DFT results

intermetallic ScV₂Ga₄ (#139), neutral point defect Va_Ga, 28-atom cell
functional: DFT-r2SCAN
mean outward shift of the defect site's first shell of neighbours: -0.063 Å
largest shift of a host atom: 0.284 Å

intermetallic HfZrMnFe (#216), neutral point defect Fe_Mn, 32-atom cell
functional: DFT-PBEsol
density of states within about 0.4 eV of the Fermi level: 0.956 states/eV per atom
spin polarisation near the Fermi level: -16.99 %
net spin moment of the cell: 2.368 μB
largest spin moment on one atom: 0.280 μB

NaIrS2 (P-3m1), (10-10) surface, 15.7 Å film
functional: HSEsol
calculated smallest direct gap: 1.162 eV

lead cadmium sulfide (Pb₂CdS₃) (#71)
functional: r2SCAN50
calculated widest gap near the Fermi level: 3.232 eV
calculated gap between filled and empty levels: 3.232 eV

SrSbO₂Cl(100) surface (#63), 8.5 Å film
functional: HSE12
calculated band gap: 3.12 eV

LiAgHgSnS3Te (P1)
functional: DFT-r2SCAN
energy of mixing from Ag2HgSnS3Te and Li2HgSnS3Te in the Cm structure: -0.983 meV/atom

Ga₂Zn₃MgAu₂Ca₂ (#5)
functional: DFT-r2SCAN
remark: doubtful: the cell and its end members may not have kept one structure
energy of mixing from CaAuZn2Ga and CaAuMg2Ga in the I4mm structure: -2.322 meV/atom

gold indium phosphide (Au₄InP₁₀) (#160), neutral point defect Nᵢ, 30-atom cell, from the pure elements
functional: DFT-HSE06
remark: doubtful: it includes the strain energy of another functional's geometry
formation energy: 1.74 eV

Hf₃S₃Se₂Te (#156), point defect P_Te, 1 in 4
functional: rVV10
density of states within about 0.4 eV of the Fermi level: 0.149 states/eV per atom

intermetallic SrZrPt₂ (#123)
functional: DFT-PBEsol
remark: without LO-TO splitting
highest zone-center phonon frequency: 195 cm⁻¹

Li2BaSiTe4 (I-42m), neutral Si-on-Li antisite, 32-atom cell
functional: DFT-HSE06
calculated widest gap near the Fermi level: 1.069 eV
calculated gap between filled and empty levels: 0.000 eV

Zn₄SSe₂Te (#160)
functional: r2SCAN+D3(BJ)
hole mass (harmonic mean over directions): 0.303 m_e